First-principles data

compound & system & method & remark & result \\
\hline
α-cristobalite SiO2(101) with 4.9 single silanols per nm² & reaction O-Ni(iPr-amd)* + H2S → O-Ni(SH)* + HiPr-amd (co-reactant's ligand exchange; following O-H* + Ni(iPr-amd)2 → O-Ni(iPr-amd)* + HiPr-amd; the grafted Ni is bonded to one O and one OH of the surface; iPr-amd = N,N'-diisopropylacetamidinato), 1.63 nm² cell & transition-state theory on rev-vdW-DF2//r2SCAN+rVV10 & r2SCAN+rVV10 missed its lab check on barriers; a lower path may exist; a spin crossing wasn't calculated; the products lie above the transition state; the reference surface isn't in its lowest form; the reference surface relaxed to a lower form & log10(k/s⁻¹) from the adsorbed state at 300 °C 5.2; log10(k/s⁻¹) from the adsorbed state at 400 °C 6.3 \\
bare Cu(111) surface & reaction C5H5* → C5H4* + H* (ligand's decomposition on a metal; following CpH → C5H5* + H), surface supercell of 0.88 nm² & transition-state theory on r2SCAN+rVV10 & - & log10(k/s⁻¹) at 100 °C -10.1; log10(k/s⁻¹) at 200 °C -5.2; log10(k/s⁻¹) at 300 °C -2.0; log10(k/s⁻¹) at 400 °C 0.3 \\
(100)-oriented Si$_{0.5}$Ge$_{0.5}$ with a 2×1 surface whose dimer atoms each carry one Cl & etch step (*Ge)2GeCl2 → the surface without it + GeCl2(g) (GeCl2 leaving; once the site has reacted with 1 HCl), at the Ge that starts bonded to Cl at 2.17, Cl at 2.18, Ge at 2.45 and Ge at 2.46 Å, whose 2.45 Å bond breaks, whose 2.46 Å bond breaks, 1.22 nm² cell & transition-state theory on HSE06-D3(BJ)//r2SCAN+rVV10 with a ωB97M-V cluster correction & r2SCAN+rVV10 missed its lab check on barriers; includes the strain of a crowded layer; one random arrangement of the alloy; the products lie above the transition state & log10 of the barrier-crossing rate constant in s⁻¹ at 25 °C -15.0; log10 of the barrier-crossing rate constant in s⁻¹ at 250 °C -2.2; log10 of the barrier-crossing rate constant in s⁻¹ at 600 °C 4.6 \\
clean Ge(001)-(2×1) apart from the reaction site & reaction F* + H* → HF(g) (recombinative desorption) at the two atoms of one dimer (Ge-F and Ge-H), surface supercell of 2.56 nm² & transition-state theory on r2SCAN+rVV10 & this method missed its lab check on barriers & log10(k/s⁻¹) at 300 °C -1.2; log10(k/s⁻¹) at 400 °C 0.9; log10(k/s⁻¹) at 500 °C 2.5 \\
otherwise clean (110)-oriented AlSb surface & reaction C2H5* → H* + C2H4(g) (β-hydride elimination; the group's β H atom goes to a surface Sb atom that is bonded to its site) at two bonded surface atoms (Al-C2H5 and bare Sb), surface supercell of 1.61 nm² & transition-state theory on r2SCAN+rVV10 & not checked against measurements; the products lie above the transition state & log10(k/s⁻¹) at 400 °C 0.6; log10(k/s⁻¹) at 550 °C 2.9; log10(k/s⁻¹) at 700 °C 4.4 \\
otherwise H-covered Si(001)-(2×1) with SB steps (rebonded) & reaction SiH3Cl(g) → SiH2Cl* + H* (dissociative adsorption) at the two atoms of the upper terrace's last dimer (bare Si and bare Si), surface supercell of 4.73 nm² & transition-state theory on HSE06-D3(BJ)//r2SCAN+rVV10 & r2SCAN+rVV10 missed its lab check on barriers & log10(k/s⁻¹) from the adsorbed state at 800 °C 9.7; log10(k/s⁻¹) from the adsorbed state at 1000 °C 9.9 \\
NH$_{2}$/NH-terminated β-Si$_{3}$N$_{4}$(0001) (6.0 and 6.0 nm⁻², respectively) & etch step (*N)2(*NH)Si(NH2) + HI(g) → (*N)2(*NH)SiI + NH3(g) (HI replacing NH2), cell area 1.50 nm² & transition-state theory on RPBE//r2SCAN+rVV10 & r2SCAN+rVV10 missed its lab check on barriers; a higher saddle may lie on the way; the saddle covers only a later part of the step; the saddle may be that of another motion & log10(k/s⁻¹) from the adsorbed state at 25 °C -17.5; log10(k/s⁻¹) from the adsorbed state at 250 °C -4.0; log10(k/s⁻¹) from the adsorbed state at 600 °C 3.2 \\
hydroxylated monoclinic HfO$_{2}$(001), with 7.6 bridging OH per nm² & reaction O-H* + O-Sn(NMe2)3* → (O)2Sn(NMe2)2* + HNMe2 (later ligand exchange; following O-H* + Sn(NMe2)4 → O-Sn(NMe2)3* + HNMe2; the grafted Sn is bonded to two O and one OH of the surface), simulation cell of area 1.06 nm² & transition-state theory on HSE06-D3(BJ)//r2SCAN+rVV10 & r2SCAN+rVV10 missed its lab check on barriers & log10 of the barrier-crossing rate constant (k in s⁻¹) at 100 °C 8.1; log10 of the barrier-crossing rate constant (k in s⁻¹) at 200 °C 9.1; log10 of the barrier-crossing rate constant (k in s⁻¹) at 300 °C 9.7; log10 of the barrier-crossing rate constant (k in s⁻¹) at 400 °C 10.1 \\
hydroxylated (110) face of rutile SnO$_{2}$ with 4.7 terminal OH and 4.7 bridging OH per nm² & reaction O-H* + InCp → O-In* + CpH (first ligand exchange), surface supercell of 1.29 nm² & transition-state theory on rev-vdW-DF2//r2SCAN+rVV10 & r2SCAN+rVV10 missed its lab check on barriers; a higher saddle may lie on the way; sensitive to the slab's thickness; the path was followed in a higher electronic state & log10(k/s⁻¹) from the adsorbed state at 100 °C -0.3; log10(k/s⁻¹) from the adsorbed state at 200 °C 2.8; log10(k/s⁻¹) from the adsorbed state at 300 °C 4.8; log10(k/s⁻¹) from the adsorbed state at 400 °C 6.2 \\
α-Al$_{2}$O$_{3}$(0001) hydroxylated to 15.3 bridging OH/nm² & reaction O-Ti(OiPr)3* + H2O → O-Ti(OH)(OiPr)2* + iPrOH (co-reactant's ligand exchange; following O-H* + Ti(OiPr)4 → O-Ti(OiPr)3* + iPrOH; the grafted Ti is bonded to one O and two OH of the surface), simulation cell of area 1.37 nm² & transition-state theory on r2SCAN+rVV10 & this method missed its lab check on barriers & log10(k/s⁻¹) from the adsorbed state at 300 °C 3.3; log10(k/s⁻¹) from the adsorbed state at 400 °C 4.6 \\
clean GaAs(001)-β2(2×4) & reaction PH2C(CH3)3(g) → PHC(CH3)3* + H* (dissociative adsorption) at the two atoms of one dimer (bare As and bare As), outermost-layer dimer, 2.55 nm² slab cell & transition-state theory on RPBE//r2SCAN+rVV10 & r2SCAN+rVV10 missed its lab check on barriers; the adsorbed state is at another site & log10(k/s⁻¹) from the adsorbed state at 400 °C 1.6; log10(k/s⁻¹) from the adsorbed state at 550 °C 3.6; log10(k/s⁻¹) from the adsorbed state at 700 °C 5.0 \\
AlN(0001) with H background coverage around the reaction site & reaction OH* + H* → O* + H2(g) (elimination from an adsorbed fragment; the group's H leaves with the other site's H, and its O atom bonds to that site) at two neighbouring top atoms (Al-OH and Al-H), 75% H coverage of the top-layer atoms, lateral cell area 1.00 nm² & transition-state theory on ωB97M-V//r2SCAN+rVV10 & not checked against measurements; the surface rearranged as it relaxed & decadic logarithm of the kinetic constant in 1/s from the starting configuration of the reaction path at 1100 °C 9.7; decadic logarithm of the kinetic constant in 1/s from the starting configuration of the reaction path at 1350 °C 10.2; decadic logarithm of the kinetic constant in 1/s from the starting configuration of the reaction path at 1600 °C 10.6 \\
bare W(110) & reaction C5H5* → C5H4* + H* (ligand's decomposition on a metal; following CpH → C5H5* + H), 1.13 nm² cell & transition-state theory on r2SCAN+rVV10 & - & log10(k/s⁻¹) at 100 °C 2.6; log10(k/s⁻¹) at 200 °C 4.9; log10(k/s⁻¹) at 300 °C 6.4; log10(k/s⁻¹) at 400 °C 7.5 \\
LaF3(0001) & ligand transfer F* + SiCl3(CH3) → Cl* + SiFCl2(CH3), which hands Cl to a top La atom (originally bonded to 9 F), 1.33 nm² cell & transition-state theory on HSE06-D3(BJ)//r2SCAN+rVV10 & r2SCAN+rVV10 missed its lab check on barriers; other bonds change too & log10(k/s⁻¹) from the adsorbed state at 150 °C 10.5; log10(k/s⁻¹) from the adsorbed state at 250 °C 11.0; log10(k/s⁻¹) from the adsorbed state at 350 °C 11.3 \\
bare wurtzite ZnO(10-10) & ligand transfer O* + WOF4 → O-WOF3* + F*, which hands F to a top Zn atom (originally bonded to 3 O), 1.34 nm² cell & transition-state theory on HSE06-D3(BJ)//r2SCAN+rVV10 & not checked against measurements; a higher saddle may lie on the way & log10(k/s⁻¹) from the adsorbed state at 150 °C 6.2; log10(k/s⁻¹) from the adsorbed state at 250 °C 7.5; log10(k/s⁻¹) from the adsorbed state at 350 °C 8.3 \\
hydroxylated hexagonal La$_{2}$O$_{3}$(0001) (10.0 OH nm⁻²) & reaction O-H* + LaCp3 → O-La(C5H5)2* + CpH (first ligand exchange), surface supercell of 1.20 nm² & transition-state theory on HSE06-D3(BJ)//r2SCAN+rVV10 & r2SCAN+rVV10 missed its lab check on barriers; a barrierless path may exist; a higher saddle may lie on the way; the products lie above the transition state & log10(k/s⁻¹) from the adsorbed state at 100 °C 4.7; log10(k/s⁻¹) from the adsorbed state at 200 °C 6.3; log10(k/s⁻¹) from the adsorbed state at 300 °C 7.3; log10(k/s⁻¹) from the adsorbed state at 400 °C 8.1 \\
otherwise clean (10$\bar{1}$0)-oriented InN surface & reaction C2H5* → H* + C2H4(g) (β-hydride elimination; the group's β H atom goes to a surface N atom that is three or more bonds from its site) at two bonded surface atoms (In-C2H5 and N-H), surface supercell of 1.61 nm² & transition-state theory on HSE06-D3(BJ)//r2SCAN+rVV10 & not checked against measurements & log10(k/s⁻¹) at 400 °C 4.6; log10(k/s⁻¹) at 550 °C 6.2; log10(k/s⁻¹) at 700 °C 7.4 \\
clean Si$_{0.5}$Ge$_{0.5}$(001)-(2×1) surface, pseudomorphically strained to Si (−2.0% strain) & reaction Sn (adatom) + Si (top layer) → Sn (top layer) + Si (adatom) (an adatom's exchange into the top layer), surface supercell of 2.36 nm² & transition-state theory on rev-vdW-DF2//r2SCAN+rVV10 & not checked against measurements; a structure isn't fully relaxed; one random arrangement of the alloy & log10(k/s⁻¹) at 400 °C 1.5; log10(k/s⁻¹) at 600 °C 4.1; log10(k/s⁻¹) at 800 °C 5.7; log10(k/s⁻¹) at 1000 °C 6.9 \\